Task: estimate the DFT (PBEsol) result for a two-dimensional crystal of BiSbSeTe2 (strained +2% along both in-plane axes).
Answer: elastic strain energy 5.576 meV per atom and mean in-plane stress (σxx + σyy)/2 (negative in compression) 1.510 N/m

Q: What does DFT (PBEsol) give for HfCo6Ge6 in #191 (+2.4% equibiaxial strain in (0001)) (remark: doubtful)?
A: The elastic strain energy is 15.16 meV per atom.

Task: estimate the rigid-ion Morse (force field) result for ordered Sn0.25Si0.75O2 in #5 (-2.4% equibiaxial strain in (001)).
Answer: elastic strain energy 1.956 meV per atom and mean in-plane normal stress in the tension-positive convention -0.957 GPa

Q: What does SevenNet-l3i5 (machine-learned potential) give for Ag2ZnPbS4 in #121 (+2.4% biaxial (100) strain at constant perpendicular cell length)?
A: The elastic strain energy is 9.457 meV per atom and the mean in-plane normal stress in the tension-positive convention is 2.478 GPa.

Q: What does GFN1-xTB (tight binding) give for Sn2Ge3Si3 in Pm (-2.4% biaxial strain in the (001) plane) (remark: doubtful: this method may have relaxed the cell to another structure than the given one)?
A: The elastic strain energy is 8.437 meV per atom and the mean in-plane normal stress in the tension-positive convention is 0.693 GPa.

Task: estimate the PET-MAD-S 1.6 (machine-learned potential) result for HfWN2 in #174 (+0.75% equibiaxial strain in (0001)).
Answer: elastic strain energy 2.179 meV per atom and mean in-plane normal stress in the tension-positive convention 4.123 GPa

Task: estimate the DFT (LDA) result for GeSi2O6 in #21 (+2% strain applied along the [001] axis).
Answer: elastic strain energy 1.349 meV per atom and σ (uniaxial, tension positive) 1.612 GPa

Q: What does DFT (r2SCAN) give for PtSn4 in #68 (+1.5% strain applied along the [001] axis) (remark: doubtful: the k-mesh, or the interpolation on it, may be too coarse)?
A: The elastic strain energy is 1.863 meV per atom and the σ (uniaxial, tension positive) is 1.705 GPa.